| compound | space group | method | result |
|---|---|---|---|
| F11 Pa1 Pu2 | Ibam | r2SCAN+U | distance to the convex hull 83 meV per atom; ρ_calc 6.10 g/cc |
| Co1 Ga2 Ni1 | P4/mmm | r2SCAN | R(450 nm) 43 %; R(550 nm) 44 %; R(633 nm) 46 %; R(650 nm) 47 % |